DFT results

compound; space group; theory; result
Rh2MgIn; P4/mmm; r²SCAN; "DOS within ~0.2 eV of E_F 0.313 states/eV per atom; Fermi velocity averaged over the Fermi surface 6.752 10⁵ m/s"
YAsO3; R3m; HSE06; theoretical bandgap energy 5.58 eV